First-principles data

Task: estimate the MACE-MPA-0 (machine-learned potential) result for the (11-20) facet of CNNb<sub>4</sub>S<sub>2</sub> [No. 164] (6.6 Å slab).
Answer: surface energy 1.44 J/m2

Q: What does bond-order (force field) give for the (11-20) surface of wurtzite CdTe [P63mc] (11.7 Å film)?
A: The surface energy is 0.57 J/m2.

Q: What does r²SCAN give for the (11-20) facet of CdPbSSe [No. 156] (6.1 Å slab)?
A: The surface energy is 0.38 J/m2.

Q: What does DFT-LDA give for the (11-20) facet of AlHSnSr [No. 156] (8.9 Å slab) (remark: doubtful: it includes the strain energy of another functional's geometry)?
A: The surface energy is 0.92 J/m2.

Task: estimate the DFT-LDA result for the (1 0 0) facet of CdHgS<sub>2</sub> [No. 31] (8.3 Å slab) (remark: doubtful: it includes the strain energy of another functional's geometry).
Answer: surface energy 0.39 J/m2

Q: What does PET-OMat-S (machine-learned potential) give for the (1 1 0) facet of CdPt<sub>2</sub>Zn [No. 123] (4.1 Å slab)?
A: The surface energy is 1.21 J/m2.

Q: What does PBE+rVV10L give for the (0 0 1) facet of CrB-type CaSi (3.9 Å slab) (remark: doubtful: it includes the strain energy of another functional's geometry)?
A: The surface energy is 0.98 J/m2.

Task: estimate the PET-OMat-S (machine-learned potential) result for the (1 1 0) facet of CoMnPd<sub>2</sub> [No. 47] (4.4 Å slab).
Answer: surface energy 1.43 J/m2

Task: estimate the PET-OMat-S (machine-learned potential) result for the (0 1 0) facet of CNTi<sub>3</sub>W [No. 44] (6.4 Å slab).
Answer: surface energy 1.81 J/m2

Q: What does r²SCAN give for the (11-20) facet of Al<sub>3</sub>As<sub>2</sub>Sb [No. 156] (8.3 Å slab) (remark: doubtful: it includes the strain energy of another functional's geometry)?
A: The surface energy is 0.70 J/m2.

Q: What does GGA-PBEsol give for the (1 1 0) facet of CoGa<sub>2</sub>Ru [No. 123] (8.2 Å slab)?
A: The surface energy is 1.87 J/m2.

Task: estimate the GGA-PBEsol result for the (10-10) surface of Nb2CN [P-3m1] (7.8 Å film).
Answer: surface energy 2.66 J/m2

Task: estimate the GGA-PBEsol result for the (0 1 0) facet of MnNi<sub>2</sub>P<sub>2</sub>Sc [No. 26] (13.7 Å slab).
Answer: surface energy 1.93 J/m2

Task: estimate the PW91 result for the (10-10) facet of zincite (OZn) (8.4 Å slab).
Answer: surface energy 1.06 J/m2

Q: What does GGA-PBE give for the (1 1 0) facet of GaMgRuZr [No. 216] (9.1 Å slab) (remark: doubtful: it includes the strain energy of another functional's geometry)?
A: The surface energy is 1.35 J/m2.

Task: estimate the PET-MAD-S 1.6 (machine-learned potential) result for the (100) surface of Zr3Ga2 [P4/mbm] (14.5 Å film).
Answer: surface energy 2.09 J/m2